HSE06 gives H hop via O–Si⁴⁺–O in a-SiO2 (model A, site 40, θ(Si–O–Si) = 128°, 128°, q = +1) a defect formation energy E_form (atom referenced to its energy in c-Si, reference host in the same charge state) of -5.29 eV, an E_final − E_initial for the jump of 0.570 eV and a migration barrier of 1.91 eV.